compound  case  method  remark  infrared intensity (per cell, field normal to the surface) [km/mol]
alpha-cristobalite SiO₂ (101) surface carrying 4.9 × 10¹⁴ single silanols/cm²  band of the bend of OH bonded to Si (mixed with the Si-O stretch of OH bonded to Si; one mode per cell) at the reacting site before the step O-Hf(OMe)3* → O-HfH(OMe)2* + H2C=O (earlier: Hf(OMe)4 monomer binds at O-H and loses OMe as MeOH), 1.6 nm² cell  r2SCAN+rVV10  not checked against measurements  51